Formula & Case & Functional & Remark & Anisotropic ¹⁸⁷Re hyperfine constant b (A∥ = a + 2b) [MHz] \\
\hline
antiferrodistortive O$_3$SrTi & titanium-site rhenium (Re$_{\mathrm{Ti}}$), charge 0, spin 3/2, about C4h symmetry, nucleus: Re with 6 O at 1.99 Å, part of the defect and with the most spin & DD-PBE0 on HSE06 geometries & transition-metal guests' couplings missed their lab check; some of the distortion may be the host's own; the orbital term is left out, and may be large & -0.17 \\